phenol adsorbed on bare NiSi(010), in the setting Pnma, whose b is the shortest axis, non-dissociative adsorption, θ = 0.89 nm⁻² | rev-vdW-DF2 (remark: may include a relaxation of the slab itself; the thin slab distorts; the surface is metastable, as it has a lower form) | shortest C(adsorbate)-Si(surface) bond length 1.98 Å
C2H4 adsorbed on Si-terminated tetragonal MoSi2(112) | rev-vdW-DF2 | shortest adsorbate-to-substrate C–Si bond distance 1.91 Å | d(C–H) in the adsorbate 1.10 Å | d(C–C) in the adsorbate 1.54 Å
CH2 on the Si-terminated PtSi(011) surface (axes b < a < c) | rev-vdW-DF2 | shortest adsorbate-to-substrate C–Si bond distance 1.82 Å | shortest adsorbate-to-substrate C–Pt bond distance 2.31 Å | d(C–H) in the adsorbate 1.09 Å
CH2CCHC* on Co/Si-terminated CoSi(100) | rev-vdW-DF2 | shortest adsorbate-to-substrate C–Si bond distance 1.85 Å | shortest adsorbate-to-substrate C–Co bond distance 1.96 Å | maximum C-C bond length within the adsorbate 1.48 Å | longest C–H bond in the adsorbed species 1.10 Å